First-principles data

Formula  Symmetry  Method  Average volume per atom [Å³ per atom]
orthorhombic RaLu<sub>2</sub>Se<sub>4</sub>  Pnma  r2SCAN  28.7
AgBe2InTe4  I-4, No. 82  r2SCAN+rVV10  27.2